DFT results

Calculations on a neutral O vacancy (site 1 of 2) in NaScPb2O6 (R3) (periodic cell with 30 atoms) with HSE12 yield a calculated largest energy gap near the Fermi level of 1.376 eV and a calculated electronic gap between occupied and empty levels of 1.376 eV.

With DFT-PBEsol, we obtain for neutral antisite Nb on the Hf sublattice in HfZr3NbN5 (I4mm) (50-atom simulation cell, with respect to the elemental phases) (remark: doubtful: the cells may differ in a second way, such as a distortion that only some of them made, so their differences needn't come from the stated change) a formation energy E_f of 1.3 eV.